Calculated properties

Task: estimate the HSE06 on r²SCAN+rVV10 geometries result for a free-standing (110) slab of polar orthorhombic (Pca21) Hf0.5Zr0.5O2 with 4 cation layers (polarization along the c axis, alternating Hf/Zr layers, bare surfaces) (remark: not checked against measurements; the k-mesh can miss a band edge).
Answer: ionisation energy I (mean of top and bottom faces) 6.70 eV, mean of the top- and bottom-surface EAs 1.53 eV and computed E_gap (counting any surface states) 5.2 eV

Q: What does one-shot HSE06 on r²SCAN+rVV10 orbitals and geometries give for a free-standing (210) slab of antipolar orthorhombic (Pbca) HfO2 with 3 cation layers (clean slab, indexed to a 10.0 × 5.2 × 5.0 Å bulk cell) (remark: this method missed its lab check; it may have no barrier to the lower form; only metastable; the k-mesh can miss a band edge)?
A: The ionisation potential from the bulk valence band maximum at the higher-vacuum-level face is 6.92 eV and the ionisation energy from the bulk band edge (face with the lower vacuum level) is 6.89 eV.

Task: estimate the one-shot HSE06 on r²SCAN+rVV10 orbitals and geometries result for a free-standing (110) slab of polar orthorhombic (Pca21) ZrO2 with 12 cation layers (uncapped clean surfaces, c-axis polar) (remark: not checked against measurements; the k-mesh can miss a band edge).
Answer: ionisation energy I (mean of top and bottom faces) 6.56 eV, mean of the top- and bottom-surface EAs 1.40 eV and computed E_gap (counting any surface states) 5.2 eV

Task: estimate the r²SCAN+rVV10 result for a free-standing (10-10) film of 8 cation layers cut from α (corundum, R-3c) Al2O3 (indexed on a 4.8 × 4.8 × 13.0 Å cell, bare) (remark: not checked against measurements; the k-mesh can miss a band edge).
Answer: ionisation energy I (mean of top and bottom faces) 7.23 eV, mean of the top- and bottom-surface EAs 2.69 eV and computed E_gap (counting any surface states) 4.5 eV

Q: What does one-shot HSE06 on r²SCAN+rVV10 orbitals and geometries give for a free-standing (100) film of 6 cation layers cut from brookite (Pbca) TiO2 (indexed on a 9.2 × 5.4 × 5.1 Å cell, at -2% biaxial strain, bare) (remark: not checked against measurements; the k-mesh can miss a band edge)?
A: The ionisation energy I (mean of top and bottom faces) is 8.74 eV.